First-principles data

## process Si(OH)₃(CH₃) + H₂O → CH₄ + Si(OH)₄ in the aqueous phase, un-ionized molecules at 1 M in pure water, without explicit solvation
r²SCAN-D4/SMD//B3LYP-D4 results
remark: checked against only a few measurements
G(products) − G(reactants) at 25 °C: -103.7 kJ mol⁻¹

## process CH₃C(O)OOH + SiH₂(OH)(SiH₂F) → CH₃COOH + SiH₂(OH)(OSiH₂F) in the aqueous phase, un-ionized molecules at 1 M in pure water, without explicit solvation
ωB97M-V/SMD//B3LYP-D4 results
remark: checked against only a few measurements
G(products) − G(reactants) at 25 °C: -574.0 kJ mol⁻¹
Δ_rE (electronic): -584.2 kJ mol⁻¹

## process HF + SiF₂(NH₂)₂ → NH₃ + SiF₃(NH₂) in the aqueous phase, un-ionized molecules at 1 M in pure water, without explicit solvation
LC-ωPBE-D3(BJ)/SMD//B3LYP-D4 results
remark: checked against only a few measurements; the continuum hydrates HF too weakly
G(products) − G(reactants) at 25 °C: -58.2 kJ mol⁻¹

## reaction H₃PO₄ + Sn(OH)₃(OGa(OH)₂(H₂O)) → P(O)(OH)₂(OGa(OH)₂(H₂O)) + Sn(OH)₄ in water, un-ionized molecules at 1 M in pure water, without explicit solvation
LC-ωPBE-D3(BJ)/SMD//B3LYP-D4 results
remark: checked against only a few measurements
G(products) − G(reactants) at 25 °C: -39.0 kJ mol⁻¹